Simulation summary

Ru(0001)-(2×2)-O (0.25 ML, hcp sites), butanethiol adsorbed, 1.01 nm² cell | r²SCAN+rVV10 | minimum interatomic distance between S of the adsorbed molecule and Ru of the substrate surface 2.40 Å | minimum interatomic distance between H of the adsorbed molecule and O of the substrate surface 2.27 Å | net Bader charge of the adsorbed molecule 0.14 e